compound  symmetry  theory  formation energy per atom [eV/atom]
Ga5Ba4LiSe12  No. 114  BEEF-vdW  -1.26